Computed values

When rhombohedral SrBi2Te4 (space group R-3m) is calculated with phonons at Γ and the response to a field (r2SCAN), the AMSET input static dielectric constant ε_0 is 35.5 and the effective polar optical phonon energy is 15 meV.

We ran phonons at Γ and the response to a field (r2SCAN+rVV10) on Zn2BeO3 (space group Cmc21) (temperature: 600, bands: hse06, carriers: electrons, doping: 19) and found that its AMSET input static dielectric constant ε_0 is 8.5 and its effective polar optical phonon energy is 78 meV.

We ran phonons at Γ and the response to a field (r2SCAN+rVV10) on CdBe2Se3 (space group Cmc21) (temperature: 600, bands: hse06, carriers: holes, doping: 19) and found that its AMSET input static dielectric constant ε_0 is 8.9 and its effective polar optical phonon energy is 34 meV.

When monoclinic HgCd2Se3 (space group Cc) is calculated with phonons at Γ and the response to a field (r2SCAN+rVV10), the AMSET input static dielectric constant ε_0 is 13.9 and the effective polar optical phonon energy is 17 meV.

When monoclinic Na5SiAs3 (space group P2_1/c) is calculated with phonons at Γ and the response to a field (r2SCAN), the AMSET input static dielectric constant ε_0 is 15.7 and the effective polar optical phonon energy is 20 meV.

When tetragonal ordered Cd0.2Zn0.8Te (space group I-4) (temperature: 600, bands: hse06, carriers: electrons, doping: 19) is calculated with phonons at Γ and the response to a field (r2SCAN), the AMSET input static dielectric constant ε_0 is 10.6 and the effective polar optical phonon energy is 24 meV.

We ran phonons at Γ and the response to a field (r2SCAN) on tetragonal Cu2BeGeS4 (space group I-42m) and found that its AMSET input static dielectric constant ε_0 is 10.0 and its effective polar optical phonon energy is 49 meV.

When monoclinic ordered Sc2Se0.5S2.5 (space group C2/m) is calculated with phonons at Γ and the response to a field (r2SCAN), the AMSET input static dielectric constant ε_0 is 19.0 and the effective polar optical phonon energy is 43 meV.

When orthorhombic LaRhSe3 (space group Pnma) (temperature: 600, carriers: electrons, doping: 19) is calculated with phonons at Γ and the response to a field (r2SCAN+rVV10), the AMSET input static dielectric constant ε_0 is 27.1 and the effective polar optical phonon energy is 17 meV.

When monoclinic Cu2Al2SeS3 (space group C2) is calculated with phonons at Γ and the response to a field (r2SCAN), the AMSET input static dielectric constant ε_0 is 8.2 and the effective polar optical phonon energy is 50 meV.

We ran phonons at Γ and the response to a field (r2SCAN) on monoclinic Zn2GeSiN4 (space group P2_1) and found that its AMSET input static dielectric constant ε_0 is 9.7 and its effective polar optical phonon energy is 84 meV.

We ran phonons at Γ and the response to a field (r2SCAN+rVV10) on orthorhombic Ba3TaP3O (space group Pnma) and found that its AMSET input static dielectric constant ε_0 is 13.5 and its effective polar optical phonon energy is 25 meV.

We ran phonons at Γ and the response to a field (r2SCAN+rVV10) on monoclinic AgGaTeS (space group Cc) and found that its AMSET input static dielectric constant ε_0 is 10.8 and its effective polar optical phonon energy is 28 meV.

We ran phonons at Γ and the response to a field (r2SCAN+rVV10) on tetragonal Al2BiAs (space group I-42d) and found that its AMSET input static dielectric constant ε_0 is 13.0 and its effective polar optical phonon energy is 38 meV.

We ran phonons at Γ and the response to a field (r2SCAN) on columbite-type MgV2O6 and found that its AMSET input static dielectric constant ε_0 is 22.3 and its effective polar optical phonon energy is 76 meV.

When kesterite Ag2ZnGeS4 (space group I-4) (temperature: 900, bands: hse06, carriers: electrons, doping: 19) is calculated with phonons at Γ and the response to a field (r2SCAN), the AMSET input static dielectric constant ε_0 is 9.2 and the effective polar optical phonon energy is 34 meV.

When MgZnTe2 (space group I-42d) (temperature: 900, bands: hse06, carriers: electrons, doping: 19) is calculated with phonons at Γ and the response to a field (r2SCAN+rVV10), the AMSET input static dielectric constant ε_0 is 8.7 and the effective polar optical phonon energy is 29 meV.

We ran phonons at Γ and the response to a field (r2SCAN) on RbLaSe4 (space group P4/nbm) and found that its AMSET input static dielectric constant ε_0 is 9.7 and its effective polar optical phonon energy is 18 meV.

We ran phonons at Γ and the response to a field (r2SCAN+rVV10) on tetragonal BiGa2S4 (space group P4/nnc) (temperature: 600, bands: hse06, carriers: electrons, doping: 19) and found that its AMSET input static dielectric constant ε_0 is 14.3 and its effective polar optical phonon energy is 29 meV.

We ran phonons at Γ and the response to a field (r2SCAN+rVV10) on orthorhombic Sr3In2P4 (space group Pnnm) and found that its AMSET input static dielectric constant ε_0 is 15.7 and its effective polar optical phonon energy is 31 meV.

We ran phonons at Γ and the response to a field (r2SCAN) on orthorhombic ordered Ga0.2Al0.8Sb (space group Imm2) and found that its AMSET input static dielectric constant ε_0 is 12.3 and its effective polar optical phonon energy is 36 meV.

When MgBeSi2As4 (space group I-4) is calculated with phonons at Γ and the response to a field (r2SCAN), the AMSET input static dielectric constant ε_0 is 11.1 and the effective polar optical phonon energy is 49 meV.

When rhombohedral Ba3W2O9 (space group R-3c) (temperature: 900, bands: hse06, carriers: electrons, doping: 19) is calculated with phonons at Γ and the response to a field (r2SCAN), the AMSET input static dielectric constant ε_0 is 17.5 and the effective polar optical phonon energy is 40 meV.

We ran phonons at Γ and the response to a field (r2SCAN) on chalcopyrite ZnSiP2 (space group I-42d) and found that its AMSET input static dielectric constant ε_0 is 11.2 and its effective polar optical phonon energy is 50 meV.

When orthorhombic Mg2PN3 (space group Cmc2_1) is calculated with phonons at Γ and the response to a field (r2SCAN+rVV10), the AMSET input static dielectric constant ε_0 is 9.2 and the effective polar optical phonon energy is 93 meV.

When tetragonal Al2TeS2 (space group I4_1md) is calculated with phonons at Γ and the response to a field (r2SCAN+rVV10), the AMSET input static dielectric constant ε_0 is 7.5 and the effective polar optical phonon energy is 41 meV.

We ran phonons at Γ and the response to a field (r2SCAN+rVV10) on orthorhombic CoPSe (space group Pbca) (temperature: 600, carriers: holes, doping: 19) and found that its AMSET input static dielectric constant ε_0 is 22.4 and its effective polar optical phonon energy is 49 meV.

When chalcopyrite ZnSiAs2 (space group I-42d) is calculated with phonons at Γ and the response to a field (r2SCAN+rVV10), the AMSET input static dielectric constant ε_0 is 12.5 and the effective polar optical phonon energy is 36 meV.

When rhombohedral ordered In1.5Ga0.5O3 (space group R-3) is calculated with phonons at Γ and the response to a field (r2SCAN), the AMSET input static dielectric constant ε_0 is 11.4 and the effective polar optical phonon energy is 70 meV.

We ran phonons at Γ and the response to a field (r2SCAN+rVV10) on monoclinic Sr3Al2As4 (space group C2/c) and found that its AMSET input static dielectric constant ε_0 is 15.1 and its effective polar optical phonon energy is 23 meV.

When CuAlTe2 (space group I-42d) (temperature: 600, carriers: electrons, doping: 19) is calculated with phonons at Γ and the response to a field (r2SCAN+rVV10), the AMSET input static dielectric constant ε_0 is 10.1 and the effective polar optical phonon energy is 36 meV.

We ran phonons at Γ and the response to a field (r2SCAN+rVV10) on trigonal WSeS (space group P-3m1) and found that its AMSET input static dielectric constant ε_0 is 11.3 and its effective polar optical phonon energy is 30 meV.